DFT results

Within DD-RSH-CAM, a Te vacancy defect (Vac_{Te}) in BaMgTe2O7 in No. 40 is found to have a transition level above valence band (+3/+2) of 1.56 eV, a transition level below conduction band (+3/+2) of 3.74 eV, a transition level above valence band (+2/+1) of 1.58 eV, a transition level below conduction band (+2/+1) of 3.72 eV, a transition level above valence band (+1/0) of 2.65 eV and a transition level below conduction band (+1/0) of 2.65 eV.
The (111) surface of Ca6NbO8 in Fm-3m (ending in half a plane of Ca over O) was studied in r²SCAN, where its tensile surface stress averaged over directions equals -0.1 N/m.